Lu2ZnS4 (Pnma): theory against experiment

Band gap. Calculations give 2.70 eV with DFT (r2SCAN), 3.92 eV with GW (G0W0 from r2SCAN), 3.35 eV with hybrid DFT (HSE06) and 3.80 eV with DD-r2SCANH with spin-orbit coupling. In the lab it is 3.7 eV (olivine type).